DFT-PBEsol gives 10H-SiC [P3m1] ((10$\bar{1}$0) in-plane biaxial strain of +1%, no out-of-plane cell relaxation) a strain energy per atom of 3.656 meV/atom and a mean in-plane normal stress in the tension-positive convention of 5.554 GPa.

DFT-r2SCAN predicts that CuAgLaY [F$\bar{4}$3m] (remark: doubtful) has a Fermi velocity averaged over the Fermi surface of 4.091 10⁵ m/s.

DFT-PBEsol gives GaIr$_{2}$TiLa [I$\bar{4}$m2] a theoretical band gap of 0.00 eV.

DFT-r2SCAN predicts that Tl$_{6}$AsPO$_{8}$ [P3] has a ΔE$_{f}$ of -1.43 eV atom⁻¹.